Calculated properties

crystal, space group, theory, result, observed
BaAg₄Te₃, P4/mmm, HSE06 hybrid DFT, theoretical band gap 0.84 eV, -
β-arsenic(III) telluride, R3̄m, HSE06 hybrid DFT, theoretical band gap 0.41 eV, As2Te3 (C2/m): band gap 1.0 eV (298 K)
SrPbSiO4, P212121, r2SCAN meta-GGA, calculated density 6.26 g/cm³; energy relative to competing phases -9 meV per atom; cohesive energy of the solid 5.65 eV/atom, -
CaNi3Ga2, P6/mmm, r2SCAN+rVV10, rigidity modulus 71 GPa; tensile modulus 179 GPa, -